- amorphous InGaZnO$_4$ with a low mass density of 4.75 g cm⁻³, O atom (bonded to 2 Ga and 1 Zn at 1.83 to 1.90 Å), quenched structure 3, no defects: r2SCAN meta-GGA (remark: such values missed their lab check; a learned potential made the glass) C_Q(¹⁷O) 4.48 MHz, quadrupolar asymmetry 0.31